DFT results

α-cristobalite SiO2(101) with 4.9 single silanols per nm², band of the skeletal bend at N bonded to two C and Hf (mixed with the Hf-N stretch of N bonded to two C and Hf; rock of CH3 bonded to N; one mode per cell) at the reacting site before the step O-Hf(C5H5)(NMe2)2* → O-HfH(C5H5)(NMe2)* + MeN=CH2 (earlier: HfCp(NMe2)3 binds at O-H and loses NMe2 as HNMe2), 1.6 nm² cell; DFT-PBEsol (remark: not checked against measurements); IR intensity per cell with the field normal to the surface: 0.4 km/mol
Si(110) with 100% of its topmost atoms present as Si–H (one H each), band of the Si-H stretch of SiH bonded to three Si (12 modes per cell), cell covering 1.3 square nanometres; DFT-PBEsol (remark: not checked against measurements); IR intensity per cell with the field normal to the surface: 93 km/mol
β-Si₃N₄(0001) covered with NH₂ (6.0 nm⁻²) and NH (6.0 nm⁻²), band of the N-H stretch of weakly hydrogen-bonded NH2 bonded to Si (one mode per cell) at the reacting site after the step N-HfCl3* + NH3 → N-HfCl2(NH2)* + HCl (earlier: HfCl4 binds at N-H and loses Cl as HCl), cell covering 1.5 square nanometres; DFT-PBEsol (remark: not checked against measurements; the product may have lower forms); IR intensity per cell with the field normal to the surface: 20 km/mol
hydroxyl-terminated α-Al₂O₃(0001) (15.3 μ-OH/nm²), band of the bend of OH bonded to two Al (the highest in wavenumber of 3 such; one mode per cell) at the reacting site after the step O-H* + Hf(OMe)4 → O-Hf(OMe)3* + MeOH, cell covering 1.4 square nanometres; r²SCAN+rVV10 (remark: not checked against measurements; the product may have lower forms); IR intensity per cell with the field normal to the surface: 1.8 km/mol